## CaHfN2 [Fd-3m]
DFT-r2SCAN results
theoretical density: 7.90 g/cm³
energy above the convex hull of competing phases: 16 meV/atom
atomization energy per atom: 6.31 eV atom⁻¹